Simulation summary

1. magnesium zinc fluoride MgZnF$_{4}$ (Cmmm, orthorhombic), uniaxially strained by +1.6% along [010]: PET-MAD-S 1.6 (machine-learned potential) (remark: without LO-TO splitting) highest-frequency Γ mode without LO–TO splitting 514 cm-1
2. intermetallic Li$_{3}$Cd (Fm-3m, cubic): revPBE (remark: without LO-TO splitting) highest-frequency Γ mode without LO–TO splitting 344 cm-1